| Crystal | Theory | Computed minimum direct band gap [eV] |
|---|---|---|
| aurivilliusite (Hg₂OI) | r²SCAN | 1.29 |